First-principles data

Task: estimate the MACE-MPA-0 (machine-learned potential) result for Ge₅Si₉ (R3m, rhombohedral).
Answer: formation energy from the elements 0.02 eV/atom

Task: estimate the PBE+D3(BJ) result for MgCdCl4 (P2/m).
Answer: formation energy from the elements -1.58 eV/atom

Task: estimate the MACE-MPA-0 (machine-learned potential) result for SnSi₃C₂Ge₂ (Amm2, orthorhombic) (remark: doubtful: it relaxed to a cell whose proportions differ from the given one's by over 8%).
Answer: formation energy from the elements 0.29 eV/atom

Task: estimate the PBEsol result for NbLaSr₂O₆ (P4/mmm, tetragonal).
Answer: formation energy from the elements -2.75 eV/atom

Task: estimate the LDA result for AuCuSn2 (P-3m1) (remark: doubtful: it includes the strain energy of another functional's geometry).
Answer: formation energy from the elements -0.12 eV/atom

Task: estimate the SevenNet-l3i5 (machine-learned potential) result for InScN₂ (C2/m, monoclinic).
Answer: formation energy from the elements -0.82 eV/atom

Task: estimate the PBE result for bulk Janus 3R-MoSSe (remark: doubtful: it includes the strain energy of another functional's geometry).
Answer: formation energy from the elements -0.76 eV/atom

Q: What does r2SCAN+rVV10 give for PbSi₆C (P1, triclinic) (remark: doubtful: it includes the strain energy of another functional's geometry)?
A: The formation energy from the elements is 0.30 eV/atom.

Task: estimate the PET-OMAD-S (machine-learned potential) result for InCuNa₂P₂ (P4̄m2, tetragonal).
Answer: formation energy from the elements -0.27 eV/atom

Task: estimate the r2SCAN result for NbSn₂LaO₆ (P4/mmm, tetragonal).
Answer: formation energy from the elements -1.92 eV/atom

Task: estimate the PET-OMat-S (machine-learned potential) result for GaScN₂ (P4/mmm, tetragonal).
Answer: formation energy from the elements -0.93 eV/atom

Task: estimate the PBEsol result for Ga₇PAs₅Sb (R3m, rhombohedral).
Answer: formation energy from the elements -0.27 eV/atom

Task: estimate the PBEsol result for Cs2PbO3 (Cmcm).
Answer: formation energy from the elements -1.28 eV/atom

Q: What does LDA give for MoSnS4 (P-3m1) (remark: doubtful: it includes the strain energy of another functional's geometry)?
A: The formation energy from the elements is -0.55 eV/atom.

Q: What does RPBE give for AlSrGeH (P3m1, trigonal)?
A: The formation energy from the elements is -0.45 eV/atom.

Task: estimate the PBE result for FePt6Zn5B3 (Cmcm).
Answer: formation energy from the elements -0.22 eV/atom